## plasma-free ALD of Ru onto Ru(10-11) from (η6-C6H5C2H5)Ru(η4-1,3-C6H8), O₃ and H₂, dosed in that order, doses: 10 Pa for 2 s then 100 Pa for 10 s then 100 Pa for 10 s, with 5 s purges, PhEt: ethylbenzene, chd: 1,3-cyclohexadiene
a mean-field microkinetic model on rev-vdW-DF2 (worse than guessing on published processes) results
remark: this model missed its lab check; the model has no sink for the precursor's carbon, so any that stays limits growth; saturation is unsure, as dense layers rebuild the surface; self-limited growth
net Ru gain per ALD cycle at a substrate temperature of 200 °C: 2.5 atoms/nm²
net Ru gain per ALD cycle at a substrate temperature of 300 °C: 1.9 atoms/nm²
net Ru gain per ALD cycle at a substrate temperature of 400 °C: 2.5 atoms/nm²